At the r2SCAN+rVV10 level, the band of the Mo-O stretch of O bonded to two Al and Mo (mixed with the Al-O stretch of OH bonded to two Al; Al-O stretch of O bonded to two Al and Mo; one mode per cell) at the reacting site after the step O-H* + MoOCl4 → O-MoOCl3* + HCl on hydroxylated α-Al2O3(0001) slab bearing 15.3 bridging OH per square nanometer of surface (1.4 nm² cell) (remark: the product may have lower forms; less sure, as it couples to atoms that were held) shows a share of the named motion in the band of 46 %.

At the r2SCAN molecular dynamics level, one impact of a neutral 50 eV Ar atom on clean Mo(110) surface (incident along the normal, aimed at a point 0.1 Å from the highest Mo atom, on a line that passes 0.10 Å from Mo at the top and 1.47 Å from Mo 2.1 Å below the top, slab at 0 K, depths below the host's highest atom, negative above it) (remark: one trajectory, not a mean) shows a gain in potential energy (at 566.6 fs) of 10.58 eV.

According to G0W0@ωB97X-D3(BJ)//ωB97X-D3(BJ), gaseous LaH(NEtMe)2 (name: bis(ethylmethylamido)hydridolanthanum) (remark: not checked against measurements) has a binding energy of occupied level 7 (counted from the highest, with levels of like energy grouped) of 12.7 eV, a binding energy of occupied level 8 (counted from the highest, with levels of like energy grouped) of 13.3 eV, a binding energy of occupied level 9 (counted from the highest, with levels of like energy grouped) of 13.7 eV, a binding energy of occupied level 10 (counted from the highest, with levels of like energy grouped) of 14.3 eV, a binding energy of occupied level 11 (counted from the highest, with levels of like energy grouped) of 14.4 eV and a binding energy of occupied level 12 (counted from the highest, with levels of like energy grouped) of 14.8 eV.

At the RPBE level, Ta at the Rh(111)/TiN(111) coincidence interface with Ti-terminated TiN (one solute atom per 1.00 nm², matched at 16:13 surface cells, rotated by 13.9°, TiN strained by -0.4% and -0.4%) (remark: the same calculation in r2SCAN missed its lab check; an idealized interface, with no sites tried inside the TiN; the conductor would break within itself first) shows a Rice-Wang change in the work of separation per solute atom (negative if embrittling) (solute on the Rh fracture surface) of -0.44 eV.